{"formula": "CoNi2Cu", "sg": "R3m", "case": "+1.2% uniaxial strain along [11-20]", "xc": "PBE", "magnetic moment per atom [μB/atom]": 0.7}
{"formula": "V3Zn3B", "sg": "Fd-3m", "xc": "PBE", "magnetic moment per atom [μB/atom]": 0.0}
{"formula": "TiNb2MoCo8", "sg": "P-4m2", "xc": "PBE", "magnetic moment per atom [μB/atom]": 0.3}
{"formula": "AlMn2ScAs", "sg": "No. 107", "case": "FM state", "xc": "LDA", "magnetic moment per atom [μB/atom]": 0.7}